DFT results

Calculations on F4K2MoO2 in Cm with r2SCAN+rVV10 yield a modulus of rigidity (G) of 19 GPa and a Young's modulus of 48 GPa.

Calculations on FH3Y2 in Pn-3m with r2SCAN yield a modulus of rigidity (G) of 54 GPa and a Young's modulus of 137 GPa.

Calculations on MoNS in P63/mmc with DD-r2SCANH with spin-orbit coupling yield a calculated energy gap of 1.84 eV.

With r2SCAN+U, we obtain for CoO8Ta2Ti in Immm a net spin moment of 0.00 μ_B/atom.

With r2SCAN, we obtain for CaP3Th3 in Pm-3m a ratio of the second-largest to the largest principal plasma energy of 1, an integrated solar absorptance A_sol of an optically flat surface of 56 %, a T_vis (daylight, 200 nm thick film) of 0.00 %, a localised surface plasmon Q factor (−ε1/ε2) for 555 nm light of 0.00, a reflectance at 555 nm of 35 % and a variation of reflectance R with polarisation at 555 nm of 0 points.

Calculations on Li2N4WZr in Pc with HSE06 yield a calculated energy gap of 2.73 eV.

Calculations on B2C2Mg in Pbcn with r2SCAN yield a modulus of rigidity (G) of 111 GPa and a Young's modulus of 272 GPa.

Calculations on Ag2CuTaTe4 in P-42m (temperature: 300) with r2SCAN yield a phonon thermal conductivity κph in the direction where it is highest, from the Boltzmann equation with r2SCAN at 300 K of 3.18 W/m·K, an average lattice thermal conductivity κL at 300 K without isotope scattering (Boltzmann transport equation, r2SCAN) of 2.65 W/m·K, a four-phonon scattering fraction for heat-carrying modes at 300 K from the Boltzmann transport equation with r2SCAN of 16.5 %, a mean free path above which phonons carry half of the heat at 300 K (Boltzmann transport, r²SCAN) of 117.8 nm, an a-axis lattice thermal conductivity at 300 K (r2SCAN, phonon BTE) of 2.36 W/m·K and a κL along b at 300 K (r2SCAN, phonon BTE) of 2.36 W/m·K.

Calculations on Al2Si4O10(O2) in P-1 with r2SCAN+rVV10 yield a B0 of 56 GPa.

With the bands' velocities (r2SCAN, with PBEsol's spin-orbit correction), we obtain for Zr4B2BiS in P-6m2 (spin-orbit: if heavy) a plasma energy ħω_p (r2SCAN) of 3.10 eV.

Calculations on As4Ga2GeZn in I-42m with r2SCAN yield a crystal density of 5.29 g/cm³, a ΔE vs. competing phases of 1 meV per atom and an atomisation energy per atom of 3.15 eV atom⁻¹.

With HSEsol, we obtain for Ag3As6Ge2Sn3 in I-43m an E_f of -0.03 eV atom⁻¹.